First-principles data

## Zn adatom on Mo(110)
optB88-vdW//rev-vdW-DF2 results
remark: the same calculation in rev-vdW-DF2 missed its lab check on binding energies
harmonic Gibbs free energy of adsorption at 10 Pa and 200 °C: -0.50 eV
harmonic Gibbs free energy of adsorption at 10 Pa and 300 °C: -0.30 eV
harmonic Gibbs free energy of adsorption at 10 Pa and 400 °C: -0.11 eV

## CH2CHCCH on Ru(10-15)
rev-vdW-DF2 results
remark: this method missed its lab check on binding energies
harmonic Gibbs free energy of adsorption at 10 Pa and 200 °C: -2.78 eV
harmonic Gibbs free energy of adsorption at 10 Pa and 300 °C: -2.48 eV
harmonic Gibbs free energy of adsorption at 10 Pa and 400 °C: -2.18 eV

## CH3CH2CH2CH3 adsorbed on Ni(111)
r2SCAN+rVV10//rev-vdW-DF2 results
remark: the same calculation in rev-vdW-DF2 missed its lab check on binding energies
harmonic Gibbs free energy of adsorption at 10 Pa and 200 °C: 0.53 eV
harmonic Gibbs free energy of adsorption at 10 Pa and 300 °C: 0.75 eV
harmonic Gibbs free energy of adsorption at 10 Pa and 400 °C: 0.98 eV

## CH3NH2 on W(110)
r2SCAN+rVV10//rev-vdW-DF2 results
remark: the same calculation in rev-vdW-DF2 missed its lab check on binding energies
harmonic Gibbs free energy of adsorption at 10 Pa and 200 °C: -0.28 eV
harmonic Gibbs free energy of adsorption at 10 Pa and 300 °C: -0.04 eV
harmonic Gibbs free energy of adsorption at 10 Pa and 400 °C: 0.21 eV